Simulation summary

At the GGA-PBEsol level, Pd3Ge4 [C2/m] shows a mean atomic volume of 17 Å³/atom. According to DFT-LDA, Sb4S3Te3 [Cm] (remark: doubtful: it includes the strain energy of another functional's geometry) has an E_form of -0.2 eV per atom. At the r²SCAN level, Y2In4O9 [Cm] (-1% biaxial strain in the (001) plane) shows an a-axis length of 13.74 Å, a cell length b of 3.333 Å, a c of 8.473 Å, a theoretical density of 6.824 g/cm³, a nearest-neighbor distance averaged over all atoms of 2.147 Å and a minimum distance from Y to its nearest neighbors of 2.163 Å. According to r²SCAN, RbAlI4O12 [C2] has a mean atomic volume of 16 Å³/atom.